Simulation summary

α-cristobalite SiO2(101) with 4.9 single silanols per nm², etch step (*O)2HfF2 + HF(g) + H2O(g) → (*O)HfF3 + *OH + H2O(g) (HF breaking the Hf-O back bond, with H2O as the proton's relay; once the site has reacted with 1 HF; Hf in place of the reacting Si atom; the site also has a dative bond to *OH), 1.63 nm² cell by transition-state theory on r2SCAN+rVV10 (remark: this method missed its lab check on barriers; a lower path may exist; the products lie above the transition state; the saddle may be that of another motion) -> log10 of the rate constant of crossing the barrier in s⁻¹ (from an intermediate, 25 °C) 3.3, log10 of the rate constant of crossing the barrier in s⁻¹ (from an intermediate, 250 °C) 7.6, log10 of the rate constant of crossing the barrier in s⁻¹ (from an intermediate, 600 °C) 10.0
amorphous InGaZnO4, Zn atom (bonded to 4 O; 3.94 Å from the defect) at an O vacancy (charge +2; the missing O was bonded to 1 Ga and 2 Zn; nearest metals Zn at 2.2 Å, Ga at 2.5 Å, Zn at 2.8 Å, Ga at 3.1 Å and Ga at 3.5 Å) by LAK on r2SCAN geometries (remark: such values missed their lab check; a learned potential made the glass) -> ⁶⁷Zn quadrupolar coupling constant C_Q 32.5 MHz
breakdown of CCHCCHCHCC already adsorbed on ruthenium (0001) into CCHCHCCHC* and adsorbed C by r2SCAN+rVV10//rev-vdW-DF2 (remark: the same calculation in rev-vdW-DF2 missed its lab check) -> reaction barrier measured from the adsorbed reactant 1.15 eV
polar orthorhombic HfO$_2$ (space group Pca2₁), epitaxially strained to the (111) plane of the polar phase at +1% biaxial strain, in its own lowest-energy orientation by r2SCAN meta-GGA (remark: not checked against measurements) -> total energy difference with respect to the Pca2_1 ferroelectric film 0.0 meV per formula unit